DFT results

| Compound | Space group | Functional | Result |
|---|---|---|---|
| cubic perovskite BaBiO3 | - | r²SCAN+rVV10 | plasma frequency along the a axis 4.09 eV; intraband plasma frequency for b-axis polarisation 4.09 eV; intraband plasma frequency for c-axis polarisation 4.09 eV; ω_p (maximum over directions) 4.09 eV |
| tetragonal ScAgCd | I4mm | r²SCAN+rVV10 | plasma frequency along the a axis 3.14 eV; intraband plasma frequency for b-axis polarisation 3.14 eV; intraband plasma frequency for c-axis polarisation 2.27 eV; ω_p (maximum over directions) 3.14 eV |
| C15 Laves phase TaV2 | - | r²SCAN+rVV10 | plasma frequency along the a axis 3.32 eV; intraband plasma frequency for b-axis polarisation 3.32 eV; intraband plasma frequency for c-axis polarisation 3.32 eV; ω_p (maximum over directions) 3.32 eV |
| rock-salt LuBi | Fm-3m | r²SCAN+rVV10 | plasma frequency along the a axis 2.37 eV; intraband plasma frequency for b-axis polarisation 2.37 eV; intraband plasma frequency for c-axis polarisation 2.37 eV; ω_p (maximum over directions) 2.37 eV |
| monoclinic Bi4InS7 | Cm | r²SCAN+rVV10 | plasma frequency along the a axis 2.09 eV; intraband plasma frequency for b-axis polarisation 2.47 eV; intraband plasma frequency for c-axis polarisation 1.92 eV; ω_p (maximum over directions) 2.47 eV |
| hexagonal TaNbN2 | P-6 | r2SCAN | plasma frequency along the a axis 2.91 eV; intraband plasma frequency for b-axis polarisation 2.91 eV; intraband plasma frequency for c-axis polarisation 3.10 eV |
| tetragonal PtHgZn | I4mm | r²SCAN+rVV10 | plasma frequency along the a axis 6.31 eV; intraband plasma frequency for b-axis polarisation 6.31 eV; intraband plasma frequency for c-axis polarisation 7.72 eV; ω_p (maximum over directions) 7.72 eV |
| tetragonal KHfSb | P4/nmm | r2SCAN | plasma frequency along the a axis 1.95 eV; intraband plasma frequency for b-axis polarisation 1.95 eV; intraband plasma frequency for c-axis polarisation 0.23 eV |